Computed values

[LDA] MnCo2 (space group Cmcm), (001) surface, 9.7 Å film (remark: doubtful): work function = 5.50 eV
[GGA-PBEsol] (11-20) C2 In2 V1 Zr3 surface (space group P3m1), thickness t = 8.1 Å: work function = 3.32 eV
[HSE06] La2AgSn2 (space group P4/mbm), (100) surface, 11.4 Å film: work function = 2.71 eV
[r²SCAN] Ti3MoIr (space group Cmcm), (001) surface, 6.6 Å film: work function = 4.52 eV
[r²SCAN] VSn2 (space group P6222), (0001) surface, 4.9 Å film: work function = 4.22 eV
[r2SCAN+rVV10] (1 0 0) Mo1 P2 surface (space group Cmc21), thickness t = 7.8 Å: work function = 4.35 eV
[r²SCAN] (10-10) Ge1 Ti1 Zr1 surface (space group P-62m), thickness t = 12.2 Å: work function = 3.59 eV
[GGA-PBEsol] (1 0 0) Si4 W3 surface (space group I4/mmm), thickness t = 6.3 Å: work function = 4.61 eV
[GGA-PBEsol] (0 1 0) Cu1 Mg2 surface (space group Fddd), thickness t = 8.9 Å: work function = 3.75 eV
[LDA] (1 1 0) Mo3 Ta2 Ti1 surface (space group P4/mmm), thickness t = 9.0 Å: work function = 4.48 eV
[r²SCAN] (11-20) C4 Nb3 W1 surface (space group R-3m), thickness t = 4.7 Å: work function = 4.15 eV
[r2SCAN+SOC] (1 1 0) Ag1 Ca5 surface (space group P4/mmm), thickness t = 5.3 Å: work function = 2.66 eV
[rev-vdW-DF2] (1 1 0) Mo5 Ta4 surface (space group I4/mmm), thickness t = 6.8 Å: work function = 4.92 eV
[GGA-PBEsol] (0 0 1) orthorhombic perovskite CaCrO3 surface, thickness t = 5.2 Å (remark: not the ground state): work function = 4.26 eV
[r²SCAN] (0 0 1) Ga1 Ti2 surface (space group Cmcm), thickness t = 4.5 Å: work function = 4.46 eV
[HSE06] (1 1 0) Fe1 Pd4 Pt4 surface (space group I4/mmm), thickness t = 5.8 Å (remark: doubtful): work function = 5.01 eV
[r2SCAN+rVV10] (1 0 0) Ag3 In1 surface (space group Pmmn), thickness t = 9.4 Å: work function = 4.50 eV
[GGA-PBEsol] CeHg3 (space group P63/mmc), (0001) surface, 7.4 Å film: work function = 3.61 eV
[r²SCAN] Hg2 Yb1, thin (11-20)-oriented layer, thickness ≈ 10 Å, Ag substituted for the outermost Hg: work function = 3.57 eV
[HSE06] (11-20) In2 Ir1 Mg4 Pd1 surface (space group P-6m2), thickness t = 11.5 Å: work function = 4.20 eV
[GGA-PBEsol] (0 1 0) Au2 Bi2 Sn1 surface (space group P21/m), thickness t = 6.5 Å: work function = 4.15 eV
[r2SCAN+SOC] (1 0 0) Fr1 Ga1 P1 surface (space group Immm), thickness t = 5.8 Å: work function = 2.75 eV
[r2SCAN+SOC] (0 0 1) Ba2 Cu4 Zn5 surface (space group C2/m), thickness t = 18.7 Å: work function = 3.09 eV
[HSE06] (0 1 0) Se1 Sn1 Te1 surface (space group Pnma), thickness t = 4.0 Å (remark: doubtful: this k-mesh is coarse for a metal): work function = 5.40 eV